Calculated properties

Task: estimate the BEEF-vdW result for WSiGe [P3212].
Answer: E$_{f}$ 0.0 eV atom⁻¹

Q: What does r²SCAN+SOC give for vanadium diphosphide [#12]?
A: The E$_{f}$ is -0.7 eV atom⁻¹.

Task: estimate the HSE result for AgCu$_{2}$Ru$_{3}$ [#156] (remark: doubtful: it includes the strain energy of another functional's geometry).
Answer: E$_{f}$ 0.3 eV atom⁻¹

Task: estimate the GGA-PBEsol result for YKCs$_{2}$Cl$_{6}$ [#225].
Answer: E$_{f}$ -2.2 eV atom⁻¹

Q: What does r²SCAN give for YZr2N3 [P-3m1]?
A: The E$_{f}$ is -2.0 eV atom⁻¹.

Task: estimate the HSE06+D3(BJ) result for MoNbSSe$_{3}$ [#156].
Answer: E$_{f}$ -0.9 eV atom⁻¹

Task: estimate the r²SCAN+D3(BJ)-ATM result for Ag$_{4}$ZrMg$_{3}$ [#123].
Answer: E$_{f}$ -0.1 eV atom⁻¹

Task: estimate the SCAN+rVV10 result for SbAsO$_{4}$ [#88].
Answer: E$_{f}$ -1.4 eV atom⁻¹

Q: What does r²SCAN give for Ti4SiC2S [P-6m2]?
A: The E$_{f}$ is -1.2 eV atom⁻¹.

Task: estimate the vdW-DF-cx result for potassium tin tribromide [#161].
Answer: E$_{f}$ -1.5 eV atom⁻¹

Task: estimate the GGA-PBEsol result for In7P3AsSb3 [R3m].
Answer: E$_{f}$ -0.1 eV atom⁻¹

Q: What does HSE give for Rb$_{3}$SeF [#221]?
A: The E$_{f}$ is -1.8 eV atom⁻¹.

Q: What does GGA-PBEsol give for ZnZrSi [#187]?
A: The E$_{f}$ is -0.6 eV atom⁻¹.

Q: What does LAK give for ordered Sn$_{1.5}$Ge$_{0.5}$C [#44] (remark: doubtful: it includes the strain energy of another functional's geometry)?
A: The E$_{f}$ is 0.7 eV atom⁻¹.

Q: What does r²SCAN give for ordered Rb$_{0.5}$K$_{0.5}$CdAs [#99]?
A: The E$_{f}$ is -0.5 eV atom⁻¹.

Task: estimate the rVV10 result for Co$_{2}$AgBO$_{4}$ [#121] (remark: not the ground state; doubtful: it includes the strain energy of another functional's geometry).
Answer: E$_{f}$ -1.2 eV atom⁻¹